DFT results

formula, theory, remark, result
"Fm-3m Pd(100) on Cmc21 Sr2Nb2O7(010), fit 2", r2SCAN+rVV10 with HSE06 band edges, this method failed a lab check: a barrier's change between two metals on one substrate, electron barrier 0.235 eV; hole barrier 3.82 eV
film of monoclinic As2Te3(100) on tetragonal Ag2BaGeS4(110), r2SCAN+rVV10 with HSE06 band edges, -, valence offset (film less substrate) -0.443 eV; conduction offset (film less substrate) -1.40 eV
monolayer ZrS3 on 1T-TaSe2, r2SCAN+rVV10 with HSE06 band edges, "this method failed a lab check: a barrier's change between two contacts, against spectra", electron barrier 0.421 eV; hole barrier 1.60 eV
cubic La2O3(110) covered by bcc Mo(110), r2SCAN+rVV10, this method failed a lab check: work of separation, work of separation 1.37 J/m²
film of Ir(001) on Hf-terminated SrHfO3(010), r2SCAN+rVV10 with HSE06 band edges, -, electron barrier 3.08 eV
"Fm-3m Pt(100) on F-43m YNiSb(110), fit 3", r2SCAN+rVV10, this method failed a lab check: work of separation, work of separation 3.62 J/m²
Fm-3m LiI(100) on Pm-3m SrZrO3(100), r2SCAN+rVV10 with HSE06 band edges, -, valence offset (film less substrate) 2.00 eV; conduction offset (film less substrate) 2.12 eV
cubic YB12(111) deposited on rhombohedral Te4O9(0001), r2SCAN+rVV10 with HSE06 band edges, this method failed a lab check: a barrier's change between two metals on one substrate, electron barrier 0.357 eV; hole barrier 3.26 eV